Computed values

Sn5Pt in I4/mcm | r2SCAN | interband imaginary permittivity ε″ at 0.5 eV 115 | interband imaginary permittivity ε″ at 0.75 eV 76 | interband imaginary permittivity ε″ at 1 eV 63 | interband imaginary permittivity ε″ at 1.25 eV 60 | interband imaginary permittivity ε″ at 1.5 eV 44 | interband imaginary permittivity ε″ at 2 eV 32
YAu6Si2 in P4/mmm | r2SCAN | interband imaginary permittivity ε″ at 3 eV 14 | interband imaginary permittivity ε″ at 5 eV 5.3
Ti6NbZn in P4/mmm | r2SCAN | interband imaginary permittivity ε″ at 0.5 eV 81 | interband imaginary permittivity ε″ at 0.75 eV 62 | interband imaginary permittivity ε″ at 1 eV 48 | interband imaginary permittivity ε″ at 1.25 eV 33 | interband imaginary permittivity ε″ at 1.5 eV 29 | interband imaginary permittivity ε″ at 2 eV 17
Zn3Pd8P2 in Cmmm | r2SCAN | interband imaginary permittivity ε″ at 3 eV 12 | interband imaginary permittivity ε″ at 5 eV 5.6
SrNi2Pt in R-3m | r2SCAN | interband imaginary permittivity ε″ at 3 eV 8.9 | interband imaginary permittivity ε″ at 5 eV 5.6
In2Pd8P in Immm | r2SCAN | interband imaginary permittivity ε″ at 0.5 eV 79 | interband imaginary permittivity ε″ at 0.75 eV 45 | interband imaginary permittivity ε″ at 1 eV 34 | interband imaginary permittivity ε″ at 1.25 eV 27 | interband imaginary permittivity ε″ at 1.5 eV 24 | interband imaginary permittivity ε″ at 2 eV 17
Zr2Ta in C2/m | r2SCAN | interband imaginary permittivity ε″ at 0.5 eV 103 | interband imaginary permittivity ε″ at 0.75 eV 75 | interband imaginary permittivity ε″ at 1 eV 60 | interband imaginary permittivity ε″ at 1.25 eV 39 | interband imaginary permittivity ε″ at 1.5 eV 31 | interband imaginary permittivity ε″ at 2 eV 19
Ag7La3Si4 in C2/m | r2SCAN | interband imaginary permittivity ε″ at 0.5 eV 53 | interband imaginary permittivity ε″ at 0.75 eV 34 | interband imaginary permittivity ε″ at 1 eV 26 | interband imaginary permittivity ε″ at 1.25 eV 23 | interband imaginary permittivity ε″ at 1.5 eV 23 | interband imaginary permittivity ε″ at 2 eV 20
ZrTe4 in P4/mcc | r2SCAN+rVV10 | interband imaginary permittivity ε″ at 3 eV 14 | interband imaginary permittivity ε″ at 5 eV 7.4
Pt6B in C2/c | r2SCAN | interband imaginary permittivity ε″ at 3 eV 9.0 | interband imaginary permittivity ε″ at 5 eV 7.1
Ga5Rh4Co in P4/mmm | r2SCAN | interband imaginary permittivity ε″ at 0.5 eV 35 | interband imaginary permittivity ε″ at 0.75 eV 33 | interband imaginary permittivity ε″ at 1 eV 27 | interband imaginary permittivity ε″ at 1.25 eV 23 | interband imaginary permittivity ε″ at 1.5 eV 21 | interband imaginary permittivity ε″ at 2 eV 15
Al5IrMg in P4/mmm | r2SCAN | interband imaginary permittivity ε″ at 0.5 eV 29 | interband imaginary permittivity ε″ at 0.75 eV 48 | interband imaginary permittivity ε″ at 1 eV 35 | interband imaginary permittivity ε″ at 1.25 eV 39 | interband imaginary permittivity ε″ at 1.5 eV 47 | interband imaginary permittivity ε″ at 2 eV 37
Al6RhBa in P4/mmm | r2SCAN | interband imaginary permittivity ε″ at 0.5 eV 51 | interband imaginary permittivity ε″ at 0.75 eV 41 | interband imaginary permittivity ε″ at 1 eV 40 | interband imaginary permittivity ε″ at 1.25 eV 24 | interband imaginary permittivity ε″ at 1.5 eV 18 | interband imaginary permittivity ε″ at 2 eV 16
In2Pd4Ca3 in C2/m | r2SCAN | interband imaginary permittivity ε″ at 0.5 eV 67 | interband imaginary permittivity ε″ at 0.75 eV 43 | interband imaginary permittivity ε″ at 1 eV 20 | interband imaginary permittivity ε″ at 1.25 eV 10 | interband imaginary permittivity ε″ at 1.5 eV 7.0 | interband imaginary permittivity ε″ at 2 eV 7.1
GaPdPt2 in Fmmm | r2SCAN | interband imaginary permittivity ε″ at 3 eV 15 | interband imaginary permittivity ε″ at 5 eV 6.8
V2WMo in F-43m | r2SCAN | interband imaginary permittivity ε″ at 3 eV 19 | interband imaginary permittivity ε″ at 5 eV 16
SnAlAu2La in P4/nmm | r2SCAN | interband imaginary permittivity ε″ at 0.5 eV 48 | interband imaginary permittivity ε″ at 0.75 eV 33 | interband imaginary permittivity ε″ at 1 eV 22 | interband imaginary permittivity ε″ at 1.25 eV 16 | interband imaginary permittivity ε″ at 1.5 eV 18 | interband imaginary permittivity ε″ at 2 eV 16
Bi3Sr in Immm | r2SCAN+rVV10 | interband imaginary permittivity ε″ at 3 eV 13 | interband imaginary permittivity ε″ at 5 eV 5.4
IrNiSc2 in P4/mmm | r2SCAN | interband imaginary permittivity ε″ at 0.5 eV 44 | interband imaginary permittivity ε″ at 0.75 eV 49 | interband imaginary permittivity ε″ at 1 eV 37 | interband imaginary permittivity ε″ at 1.25 eV 26 | interband imaginary permittivity ε″ at 1.5 eV 15 | interband imaginary permittivity ε″ at 2 eV 8.6
Ga3RuSc3Si2 in P-62m | r2SCAN | interband imaginary permittivity ε″ at 0.5 eV 18 | interband imaginary permittivity ε″ at 0.75 eV 24 | interband imaginary permittivity ε″ at 1 eV 28 | interband imaginary permittivity ε″ at 1.25 eV 21 | interband imaginary permittivity ε″ at 1.5 eV 19 | interband imaginary permittivity ε″ at 2 eV 18
PdNi2Sc in P4/mmm | r2SCAN | interband imaginary permittivity ε″ at 0.5 eV 19 | interband imaginary permittivity ε″ at 0.75 eV 22 | interband imaginary permittivity ε″ at 1 eV 17 | interband imaginary permittivity ε″ at 1.25 eV 19 | interband imaginary permittivity ε″ at 1.5 eV 27 | interband imaginary permittivity ε″ at 2 eV 35
BaSn5 in P6/mmm | r2SCAN | interband imaginary permittivity ε″ at 0.5 eV 66 | interband imaginary permittivity ε″ at 0.75 eV 52 | interband imaginary permittivity ε″ at 1 eV 57 | interband imaginary permittivity ε″ at 1.25 eV 37 | interband imaginary permittivity ε″ at 1.5 eV 21 | interband imaginary permittivity ε″ at 2 eV 16
Nd2BiO2 in I4/mmm | r2SCAN | interband imaginary permittivity ε″ at 0.5 eV 6.1 | interband imaginary permittivity ε″ at 0.75 eV 1.4 | interband imaginary permittivity ε″ at 1 eV 0.55 | interband imaginary permittivity ε″ at 1.25 eV 0.26 | interband imaginary permittivity ε″ at 1.5 eV 0.21 | interband imaginary permittivity ε″ at 2 eV 0.13
Sr4YTe5 in I4/m | r2SCAN+rVV10 | interband imaginary permittivity ε″ at 0.5 eV 2.4 | interband imaginary permittivity ε″ at 0.75 eV 1.7 | interband imaginary permittivity ε″ at 1 eV 0.89 | interband imaginary permittivity ε″ at 1.25 eV 0.61 | interband imaginary permittivity ε″ at 1.5 eV 0.48 | interband imaginary permittivity ε″ at 2 eV 0.33
PtY6As2Se3 in C2/m | r2SCAN | interband imaginary permittivity ε″ at 0.5 eV 50 | interband imaginary permittivity ε″ at 0.75 eV 25 | interband imaginary permittivity ε″ at 1 eV 14 | interband imaginary permittivity ε″ at 1.25 eV 9.6 | interband imaginary permittivity ε″ at 1.5 eV 6.2 | interband imaginary permittivity ε″ at 2 eV 4.6
GaCu2Sc2 in P4/mbm | r2SCAN | interband imaginary permittivity ε″ at 0.5 eV 44 | interband imaginary permittivity ε″ at 0.75 eV 35 | interband imaginary permittivity ε″ at 1 eV 31 | interband imaginary permittivity ε″ at 1.25 eV 25 | interband imaginary permittivity ε″ at 1.5 eV 17 | interband imaginary permittivity ε″ at 2 eV 17
ZnAu3Sc4 in R-3m | r2SCAN | interband imaginary permittivity ε″ at 3 eV 8.6 | interband imaginary permittivity ε″ at 5 eV 7.3
AuSr4N2 in Cmcm | r2SCAN+rVV10 | interband imaginary permittivity ε″ at 3 eV 4.7 | interband imaginary permittivity ε″ at 5 eV 4.4
Zn5Au6Zr in Cmmm | r2SCAN | interband imaginary permittivity ε″ at 3 eV 11 | interband imaginary permittivity ε″ at 5 eV 5.5
V3W3B4 in Amm2 | r2SCAN | interband imaginary permittivity ε″ at 0.5 eV 65 | interband imaginary permittivity ε″ at 0.75 eV 48 | interband imaginary permittivity ε″ at 1 eV 41 | interband imaginary permittivity ε″ at 1.25 eV 40 | interband imaginary permittivity ε″ at 1.5 eV 33 | interband imaginary permittivity ε″ at 2 eV 27
CuSmP2 in I4/mmm | r2SCAN | interband imaginary permittivity ε″ at 0.5 eV 17 | interband imaginary permittivity ε″ at 0.75 eV 21 | interband imaginary permittivity ε″ at 1 eV 15 | interband imaginary permittivity ε″ at 1.25 eV 11 | interband imaginary permittivity ε″ at 1.5 eV 12 | interband imaginary permittivity ε″ at 2 eV 14
Sc8CuC4 in I4/m | r2SCAN | interband imaginary permittivity ε″ at 0.5 eV 54 | interband imaginary permittivity ε″ at 0.75 eV 36 | interband imaginary permittivity ε″ at 1 eV 21 | interband imaginary permittivity ε″ at 1.25 eV 12 | interband imaginary permittivity ε″ at 1.5 eV 11 | interband imaginary permittivity ε″ at 2 eV 10